O vacancy with added H and F near the interface of SiO2 on Si0.75Ge0.25(001) strained to Si, d_int = 0.3 Å (in Si0.75Ge0.25, from interface #1) by r2SCAN (remark: one site in one model; one charge is only metastable; the same calculation in HSE06 missed its lab check) → transition level above valence band of Si0.75Ge0.25 (+2/0) -0.89 eV, transition level above valence band of Si0.75Ge0.25 (+1/0) -2.06 eV
interstitial hydrogen near the interface of a HfO2/SiO2 stack on Si0.75Ge0.25(001) strained to the Si lattice, 0.3 Å into the amorphous SiO2 from interface 4, the lower (001) face of Si0.75Ge0.25 against SiO2, bonded to 1 O at charge +1, bonded to 1 Si at charge -1 by HSE06 (remark: one site in one model; one charge is only metastable; its rebonding leaves an atom further out short of a bond; not converged with the cell's size; its depth differs with its charge; this method missed its lab check) → transition level above valence band of Si0.75Ge0.25 (0/-1) -0.67 eV, transition level below conduction band of Si0.75Ge0.25 (0/-1) 1.58 eV, transition level above valence band of amorphous HfO2 (0/-1) 2.84 eV, transition level below conduction band of amorphous HfO2 (0/-1) 2.72 eV, transition level above valence band of amorphous SiO2 (0/-1) 3.41 eV, transition level below conduction band of amorphous SiO2 (0/-1) 4.06 eV
S on Si's site with added H near the interface of pseudomorphic Si0.75Ge0.25 on Si(001), d_int = 3.3 Å (in Si0.75Ge0.25, from interface #1) by r2SCAN (remark: one site in one model; the same calculation in HSE06 missed its lab check) → transition level above valence band of Si0.75Ge0.25 (+1/0) 0.53 eV